Computed values

r2SCAN meta-GGA predicts that a mercury atom occupying an indium lattice site (Hg_In) (site 2 of 3) in In3Al5P6As2 in Pm (site fraction 1/6) (remark: doubtful) has a net spin magnetisation per cell of 0.250 Bohr magnetons and a largest single-site spin moment (m_max) of 0.052 Bohr magnetons. DFT (PBEsol) predicts that Cu substituting for Ni in Rb2CaNiF6 in Fm-3m (1 in 4) has a net spin magnetisation per cell of 7 Bohr magnetons and a largest single-site spin moment (m_max) of 1.692 Bohr magnetons. r2SCAN+D3(BJ) predicts that an antimony atom occupying a cadmium lattice site (Sb_Cd) (site 1 of 2) in Cd2Zn5S7 in Cm (site fraction 1/4) has a net spin magnetisation per cell of 1 Bohr magnetons and a largest single-site spin moment (m_max) of 0.328 Bohr magnetons. r2SCAN meta-GGA gives a neutral indium vacancy (V_In) in In2Se5 in I4/m (supercell size: 28 atoms) a net spin magnetisation per cell of 3.002 Bohr magnetons and a largest single-site spin moment (m_max) of 0.197 Bohr magnetons. r2SCAN meta-GGA gives a selenium atom occupying a chlorine lattice site (Se_Cl) (site 1 of 6) in KTcCl3 in Cc (site fraction 1/24) a net spin magnetisation per cell of 1 Bohr magnetons and a largest single-site spin moment (m_max) of 0.428 Bohr magnetons. PBEsol+SOC predicts that a neutral magnesium vacancy (V_Mg) (site 3 of 3) in Mg3ZnO4 in C2/m (supercell size: 32 atoms) has a net spin magnetisation per cell of 1.926 Bohr magnetons, a largest single-site spin moment (m_max) of 0.241 Bohr magnetons and a maximum on-site orbital magnetic moment (absolute value) of 0.009 Bohr magnetons. PBEsol+SOC gives a palladium atom occupying a copper lattice site (Pd_Cu) in α-CuGaO2 (25% Pd doping) (remark: doubtful) a net spin magnetisation per cell of 0.402 Bohr magnetons, a largest single-site spin moment (m_max) of 0.158 Bohr magnetons and a maximum on-site orbital magnetic moment (absolute value) of 0.012 Bohr magnetons. r2SCAN+D3(BJ)-ATM predicts that a germanium atom occupying an arsenic lattice site (Ge_As) (site 1 of 2) in Ga5N2As2Sb in R3m (site fraction 1/8) (remark: doubtful: the moment doesn't fit the electron count, so bands are partly filled on this k-mesh) has a net spin magnetisation per cell of 0.554 Bohr magnetons and a largest single-site spin moment (m_max) of 0.048 Bohr magnetons. rMS-RPBEl predicts that a barium atom occupying a rubidium lattice site (Ba_Rb) in Rb2NiF5 in P4/mmm (site fraction 1/8) has a net spin magnetisation per cell of 5 Bohr magnetons and a largest single-site spin moment (m_max) of 1.117 Bohr magnetons. r2SCAN meta-GGA gives a neutral rubidium vacancy (V_Rb) (4-fold site) in Rb4IrO4 in C2/m (supercell size: 36 atoms) a net spin magnetisation per cell of 11 Bohr magnetons and a largest single-site spin moment (m_max) of 1.322 Bohr magnetons. DFT (PBEsol) predicts that a neutral B interstitial in CrRu2Co in P4/mmm (32-atom cell) (remark: doubtful) has a net spin magnetisation per cell of 0.000 Bohr magnetons. optB88-vdW predicts that a bromine atom occupying an oxygen lattice site (Br_O) (4-fold site) in Zr3GeO8 in Fmm2 (site fraction 1/16) has a net spin magnetisation per cell of 1 Bohr magnetons and a largest single-site spin moment (m_max) of 0.310 Bohr magnetons. TASK predicts that a copper atom occupying a silicon lattice site (Cu_Si) in beta-SiC (site fraction 1/27) (remark: doubtful) has a net spin magnetisation per cell of 1.075 Bohr magnetons and a largest single-site spin moment (m_max) of 0.250 Bohr magnetons. DD-PBE0 predicts that an antimony atom occupying a sulfur lattice site (Sb_S) (site 4 of 4) in MgCd5S6 in R3 (4.17% Sb doping) has a net spin magnetisation per cell of 1 Bohr magnetons and a largest single-site spin moment (m_max) of 0.386 Bohr magnetons. DFT-LDA predicts that Ag substituting for Mg in ScGaMgO4 in R3m (1 in 4) has a net spin magnetisation per cell of 0.975 Bohr magnetons and a largest single-site spin moment (m_max) of 0.389 Bohr magnetons. rVV10 gives a nickel atom occupying an antimony lattice site (Ni_Sb) in Sb2Se2Te in R-3m (site fraction 1/26) (remark: doubtful: the moment doesn't fit the electron count, so bands are partly filled on this k-mesh) a net spin magnetisation per cell of 1.25 Bohr magnetons and a largest single-site spin moment (m_max) of 0.770 Bohr magnetons. r2SCAN+D3(BJ)-ATM predicts that a neutral F interstitial in BiSF in Pnma (24-atom cell) has a net spin magnetisation per cell of 1 Bohr magnetons and a largest single-site spin moment (m_max) of 0.451 Bohr magnetons. DFT (PBEsol) gives a sodium atom occupying a molybdenum lattice site (Na_Mo) (site 2 of 2) in alpha-NiMoO4 in C2/m (site fraction 1/4) a net spin magnetisation per cell of 7.004 Bohr magnetons and a largest single-site spin moment (m_max) of 1.519 Bohr magnetons. DFT (PBEsol) gives a lithium atom occupying a gallium lattice site (Li_Ga) in InGaZnO4 in R3m (site fraction 1/7) a net spin magnetisation per cell of 2 Bohr magnetons and a largest single-site spin moment (m_max) of 0.220 Bohr magnetons. vdW-DF2 predicts that a niobium atom occupying a tin lattice site (Nb_Sn) in La2Sn2O7 in Fd-3m (site fraction 1/8) (remark: doubtful: the moment doesn't fit the electron count, so bands are partly filled on this k-mesh) has a net spin magnetisation per cell of 0.888 Bohr magnetons and a largest single-site spin moment (m_max) of 0.609 Bohr magnetons. DFT-LDA gives a hafnium atom occupying a niobium lattice site (Hf_Nb) in Ba3SrNb2O9 in P-3m1 (site fraction 1/4) a net spin magnetisation per cell of 0.999 Bohr magnetons and a largest single-site spin moment (m_max) of 0.252 Bohr magnetons. rVV10 gives neutral manganese on the tellurium site (Mn_Te) in MnTe2S6 in C2/m (supercell size: 27 atoms) a net spin magnetisation per cell of 12 Bohr magnetons and a largest single-site spin moment (m_max) of 2.878 Bohr magnetons. r2SCAN meta-GGA predicts that a neutral arsenic vacancy (V_As) in RbAsO2 in Pbcm (supercell size: 32 atoms) has a net spin magnetisation per cell of 1 Bohr magnetons and a largest single-site spin moment (m_max) of 0.431 Bohr magnetons. r2SCAN meta-GGA predicts that a neutral tin vacancy (V_Sn) (site 1 of 4) in a sheet of MgSn4ZnO6 (supercell size: 36 atoms) has a net spin magnetisation per cell of 2 Bohr magnetons and a largest single-site spin moment (m_max) of 0.109 Bohr magnetons. GAM gives a phosphorus atom occupying an oxygen lattice site (P_O) in ScOF in P41212 (site fraction 1/16) a net spin magnetisation per cell of 1 Bohr magnetons and a largest single-site spin moment (m_max) of 0.373 Bohr magnetons. MS0 predicts that Te substituting for In in chalcopyrite CuInS2 in I-42d (1 in 8) (remark: doubtful) has a net spin magnetisation per cell of 0.333 Bohr magnetons and a largest single-site spin moment (m_max) of 0.075 Bohr magnetons. TASK gives a carbon atom occupying a nitrogen lattice site (C_N) (site 2 of 2) in CdSiN2 in Pna21 (site fraction 1/16) a net spin magnetisation per cell of 0.998 Bohr magnetons and a largest single-site spin moment (m_max) of 0.324 Bohr magnetons. HISS predicts that As substituting for Se in Mg6S5Se in C2/m (1 in 6) has a net spin magnetisation per cell of 1 Bohr magnetons and a largest single-site spin moment (m_max) of 0.462 Bohr magnetons. r2SCAN+D3(BJ)-ATM gives a niobium atom occupying a titanium lattice site (Nb_Ti) in Hf4TiS10 in P-3m1 (site fraction 1/4) (remark: doubtful) a net spin magnetisation per cell of 1 Bohr magnetons and a largest single-site spin moment (m_max) of 0.421 Bohr magnetons. r2SCAN meta-GGA gives a titanium atom occupying a barium lattice site (Ti_Ba) (9-fold site) in orthorhombic BaSi2 in Pnma (site fraction 1/8) a net spin magnetisation per cell of 2 Bohr magnetons and a largest single-site spin moment (m_max) of 1.545 Bohr magnetons. AM05 predicts that a ruthenium atom occupying a bismuth lattice site (Ru_Bi) in tetragonal zircon BiVO4 in I41/amd (site fraction 1/6) has a net spin magnetisation per cell of 5 Bohr magnetons and a largest single-site spin moment (m_max) of 3.286 Bohr magnetons. B1WC predicts that a tungsten atom occupying a vanadium lattice site (W_V) in KVCl6 in F-43m (site fraction 1/4) has a net spin magnetisation per cell of 1 Bohr magnetons and a largest single-site spin moment (m_max) of 0.274 Bohr magnetons.